Calculated properties

Au₄In₂La in I4/mmm, tetragonal was studied in r²SCAN, where its density of states within about 0.2 eV of the Fermi level equals 0.303 states/eV per atom.

Within r2SCAN+SOC, ZrPd5Ga in P4/mmm (+2% uniaxial strain along [001], other dimensions held) is found to have a calculated band gap of 0.00 eV.